First-principles data

formula & case & theory & remark & Fermi-referenced W 4f7/2 XPS binding energy calibrated to a single measured peak [eV] & E$_B$(W 4f7/2) − E$_B$(substrate W 4f7/2) [eV] & initial-state contribution to the substrate-referenced tungsten 4f7/2 binding-energy shift [eV] & final-state relaxation term in BE(W 4f7/2) − BE(substrate W 4f7/2) [eV] \\
\hline
adsorbate-free W (110) facet & surface W atom (bonded to H and 10 W, and to C and Al of the adsorbate; 0.2 Å above the adsorbate-free surface's top heavy atom) beside the adsorbed product of the step AlMe3 → AlMe2* + Me*, surface concentration Γ = 0.88 nm⁻² & r²SCAN ΔSCF on r²SCAN+rVV10 geometries & its lab check passed, but had no case like this; the product may have lower forms & 31.47 & 0.08 & 0.24 & -0.16 \\